Formula & Symmetry & Functional & Result \\
\hline
monoclinic NbCr$_{2}$MnO$_{8}$ (niobium chromium manganese oxide) & Cm & DFT-r2SCAN & E$_{form}$ -2.32 eV per atom \\
rhombohedral B$_{5}$P$_{2}$BiSb$_{2}$ & R3m & DFT-r2SCAN & V/N 16.0 A^3/atom \\